WMo2Cr (space group P4/mmm) by SCAN → electronic DOS in a window of about ±0.2 eV centered on the Fermi energy 0.494 states/eV per atom, Fermi velocity averaged over the Fermi surface 4.623 10⁵ m/s
TiSnS3Se (space group Pm) by r²SCAN+D3(BJ) → electronic DOS in a window of about ±0.2 eV centered on the Fermi energy 0.162 states/eV per atom
Ti3InSi2 (space group P4/mmm) by rSCAN → electronic DOS in a window of about ±0.2 eV centered on the Fermi energy 0.584 states/eV per atom
SrNiZnAl2 (space group I4mm) by DFT-HSE06 → electronic DOS in a window of about ±0.2 eV centered on the Fermi energy 0.471 states/eV per atom
Ta2Al (space group I4/mmm) by DFT-PBEsol → electronic DOS in a window of about ±0.2 eV centered on the Fermi energy 0.963 states/eV per atom, Fermi velocity averaged over the Fermi surface 3.075 10⁵ m/s
Ti6In2N (space group Fm-3m) by WC → electronic DOS in a window of about ±0.2 eV centered on the Fermi energy 1.470 states/eV per atom
Zr2Cd (space group P63/mmc) by vdW-DF-cx → electronic DOS in a window of about ±0.2 eV centered on the Fermi energy 1.516 states/eV per atom
IrPdCuGa (space group F-43m), (001) plane strained biaxially by -1% by rSCAN → electronic DOS in a window of about ±0.2 eV centered on the Fermi energy 0.325 states/eV per atom, Fermi velocity averaged over the Fermi surface 6.058 10⁵ m/s, elastic strain energy 1.605 meV per atom, ⟨σ∥⟩ (tension positive) -1.818 GPa
SrScZn2Ga2 (space group P-3m1), fixed SrYZn2Ga2 cell by TM → electronic DOS in a window of about ±0.2 eV centered on the Fermi energy 0.442 states/eV per atom
Ti3Bi (space group Pm-3n) by DFT (LDA) → electronic DOS in a window of about ±0.2 eV centered on the Fermi energy 1.738 states/eV per atom
LaIrPt (space group P-6m2), fixed LaIrNi cell by BLYP → electronic DOS in a window of about ±0.2 eV centered on the Fermi energy 0.429 states/eV per atom, Fermi velocity averaged over the Fermi surface 2.369 10⁵ m/s
ε-Ag3Sn (space group Pmmn), uniaxial [010] strain of -0.75% by TM (remark: doubtful) → electronic DOS in a window of about ±0.2 eV centered on the Fermi energy 0.251 states/eV per atom
YHfB4 (space group P6/mmm) by DFT (LDA) → electronic DOS in a window of about ±0.2 eV centered on the Fermi energy 0.221 states/eV per atom
Fe3NiB2 (space group Fmm2) by DFT-r2SCAN → electronic DOS in a window of about ±0.2 eV centered on the Fermi energy 0.383 states/eV per atom, spin polarisation near the Fermi level -44.52 %, maximum local spin moment 2.624 Bohr magnetons
ordered W0.75Mo0.25N (space group P-6m2) by LAK → electronic DOS in a window of about ±0.2 eV centered on the Fermi energy 0.503 states/eV per atom
Rh2CuAl (space group P4/mmm), fixed Ni2CuAl cell by r²SCAN+rVV10 → electronic DOS in a window of about ±0.2 eV centered on the Fermi energy 0.923 states/eV per atom, Fermi velocity averaged over the Fermi surface 3.611 10⁵ m/s, direction-averaged Drude plasma frequency 6.237 eV, ωp (basal plane) 6.217 eV, Drude plasma energy ħω_p along the c axis 6.278 eV, ρ × λ (directional average) 5.966 10⁻¹⁶ Ω m²
La2BiO2 (space group I4/mmm), +1.12% shear strain between [001] and [100] by DFT (LDA) → electronic DOS in a window of about ±0.2 eV centered on the Fermi energy 0.156 states/eV per atom, elastic strain energy 0.246 meV per atom, σ_shear 0.313 GPa
HfMoPt4 (space group Pmmm) by DFT-HSE06 → electronic DOS in a window of about ±0.2 eV centered on the Fermi energy 0.395 states/eV per atom
Zr5Ir (space group Cmmm), fixed Nb5Ir cell by DFT-HSE06 → electronic DOS in a window of about ±0.2 eV centered on the Fermi energy 0.909 states/eV per atom
AlB3P2Sb2 (space group Cmm2) by r²SCAN+SOC → electronic DOS in a window of about ±0.2 eV centered on the Fermi energy 0.017 states/eV per atom
VPtSSe3 (space group Pm) by DFT (LDA) → electronic DOS in a window of about ±0.2 eV centered on the Fermi energy 0.451 states/eV per atom, spin polarisation near the Fermi level 41.50 %, maximum local spin moment 0.919 Bohr magnetons
Ba2Sc2P2O (space group I4/mmm) by vdW-DF3-opt2 → electronic DOS in a window of about ±0.2 eV centered on the Fermi energy 0.660 states/eV per atom
Ag3In2Ge (space group P6/mmm) by DFT-HSE06 → electronic DOS in a window of about ±0.2 eV centered on the Fermi energy 0.375 states/eV per atom
FeSi-type RhSn by DFT-r2SCAN → electronic DOS in a window of about ±0.2 eV centered on the Fermi energy 0.271 states/eV per atom
TiTaMoAl (space group F-43m) by SCAN (remark: doubtful: the average over energy may be far from the value at the Fermi level itself, and can even change the other way) → electronic DOS in a window of about ±0.2 eV centered on the Fermi energy 0.292 states/eV per atom
VNbP2 (space group Pmc21) by optB88-vdW → electronic DOS in a window of about ±0.2 eV centered on the Fermi energy 0.529 states/eV per atom
1T-TiTe2, strained +4.5% in shear between [1-100] and [0001] by GW (G₀W₀@PBEsol) → electronic DOS in a window of about ±0.2 eV centered on the Fermi energy 0.347 states/eV per atom, Fermi velocity averaged over the Fermi surface 4.165 10⁵ m/s
ZrPtPd2 (space group P4/mmm) by DFT (LDA) (remark: doubtful: the average over energy may be far from the value at the Fermi level itself, and can even change the other way) → electronic DOS in a window of about ±0.2 eV centered on the Fermi energy 0.225 states/eV per atom, Fermi velocity averaged over the Fermi surface 3.387 10⁵ m/s
Rb3AgTe (space group P63/m), fixed Cs3AgTe cell by DFT-r2SCAN (remark: doubtful) → electronic DOS in a window of about ±0.2 eV centered on the Fermi energy 0.446 states/eV per atom
CdI2-type HfTe2, pressurized to 1.5 GPa by DFT (LDA) → electronic DOS in a window of about ±0.2 eV centered on the Fermi energy 0.321 states/eV per atom, Fermi velocity averaged over the Fermi surface 5.942 10⁵ m/s
TaAlC2 (space group P4/mmm) by DFT-r2SCAN → electronic DOS in a window of about ±0.2 eV centered on the Fermi energy 0.198 states/eV per atom, Fermi velocity averaged over the Fermi surface 5.345 10⁵ m/s
MgAgSn (space group P63/mmc) by SOGGA (remark: doubtful) → electronic DOS in a window of about ±0.2 eV centered on the Fermi energy 0.426 states/eV per atom